DFT results

crystal	symmetry	case	theory	remark	transverse orbital magnetoresistance Δρ/ρ at Bλ = 100 T nm (averaged over three axes) [%]	transverse orbital magnetoresistance Δρ/ρ at Bλ = 1000 T nm (averaged over three axes) [%]	longitudinal orbital MR ratio [ρ(B) − ρ(0)]/ρ(0) at Bℓ = 100 T nm, three-axis mean [%]	longitudinal orbital MR ratio [ρ(B) − ρ(0)]/ρ(0) at Bℓ = 1000 T nm, three-axis mean [%]
BaCu6As2	P4/mmm	r2SCAN structure	PBEsol + Boltzmann transport with a constant mean free path	not checked against measurements	1.5	36	0.61	9.4
La1 Ni1 Sb1	P6₃/mmc	r2SCAN structure	r2SCAN + spin-orbit coupling + Boltzmann transport with a constant mean free path	not checked against measurements	2.1	51	0.056	0.91
Ag1 Mo6 Te6	C2/m	r2SCAN structure, axes b < c < a	PBEsol + Boltzmann transport with a constant mean free path	not checked against measurements; without dispersion, so weakly bound layers or chains may lie too far apart	0.57	27	0.34	13
Be1 Hf1 Si1	P6₃/mmc	r2SCAN structure	HSE06 + Boltzmann transport with a constant mean free path	not checked against measurements	9.8	180	6.5	65
La1 Rh1 Si1	P2₁3	r2SCAN structure	LAK + Boltzmann transport with a constant mean free path	not checked against measurements	0.64	40	0.28	12
Ge4 Y5	Cmce	r2SCAN structure, axes b < c < a	HSE06 + Boltzmann transport with a constant mean free path	not checked against measurements	1.2	42	0.90	22
Rh3 Te4	C2/m	r2SCAN structure, axes b < c < a	r2SCAN + Boltzmann transport with a constant mean free path	not checked against measurements	1.7	44	1.1	28
lacunar spinel GaNb₄S₈	-	r2SCAN structure	HSE06 + Boltzmann transport with a constant mean free path	not checked against measurements	0.82	27	0.11	1.6
As2 Ba1 Cu4	R3̄m	r2SCAN structure	r2SCAN + Boltzmann transport with a constant mean free path	not checked against measurements	1.2	42	0.45	13
Mg2 Rh1	I4/mmm	r2SCAN structure	PBEsol + Boltzmann transport with a constant mean free path	not checked against measurements	0.53	18	0.22	9.4
B12 Y1	Fm3̄m	r2SCAN structure	PBEsol + Boltzmann transport with a constant mean free path	not checked against measurements	0.33	15	0.16	5.3
Al1 Hf3 N1	Cmcm	r2SCAN structure, axes a < c < b	r2SCAN + Boltzmann transport with a constant mean free path	not checked against measurements	1.8	52	0.73	17
Cu5 Zr1	F4̄3m	r2SCAN structure	HSE06 + Boltzmann transport with a constant mean free path	not checked against measurements	0.87	30	0.61	15
Pd7Ga3	C2/m	r2SCAN structure, axes b < c < a	PBEsol + Boltzmann transport with a constant mean free path	not checked against measurements	2.5	57	1.3	29
cubic perovskite CsHgCl₃	-	r2SCAN structure	r2SCAN + Boltzmann transport with a constant mean free path	not checked against measurements; without dispersion, so weakly bound layers or chains may lie too far apart; its Fermi surface is small, so slight doping could change this greatly; it has a gap, or nearly one, in some functional, so may be no metal	4.7	120	0.15	0.60
HfIrGe	Pnma	r2SCAN structure, axes b < a < c	r2SCAN + spin-orbit coupling + Boltzmann transport with a constant mean free path	not checked against measurements	1.3	45	0.53	13
In1 La1 Rh1	P6̄2m	r2SCAN structure	PBEsol + Boltzmann transport with a constant mean free path	not checked against measurements	3.0	64	1.8	31
B1 Ba1 Pd4	Pnma	r2SCAN structure, axes b < a < c	LAK + Boltzmann transport with a constant mean free path	not checked against measurements	4.4	110	2.5	38
Al1 Au1 Y1	Pnma	r2SCAN structure, axes b < a < c	HSE06 + Boltzmann transport with a constant mean free path	not checked against measurements	2.2	50	1.3	25
Cl6 N1 Sc4	Pbam	r2SCAN structure, axes c < a < b	PBEsol + Boltzmann transport with a constant mean free path	not checked against measurements	1.9	54	2.2	62
α′-Ag₃In	Pm3̄m	r2SCAN structure	PBEsol + Boltzmann transport with a constant mean free path	not checked against measurements	1.5	38	1.1	26
TiP-type HfP	-	r2SCAN structure	LAK + Boltzmann transport with a constant mean free path	not checked against measurements	4.3	110	2.4	37
antiperovskite Sc₃SnC	-	r2SCAN structure	r2SCAN + spin-orbit coupling + Boltzmann transport with a constant mean free path	not checked against measurements	0.24	13	0.048	1.6
AgAuZn2	Fm-3m	r2SCAN structure	LAK + Boltzmann transport with a constant mean free path	not checked against measurements	0.50	19	0.22	9.2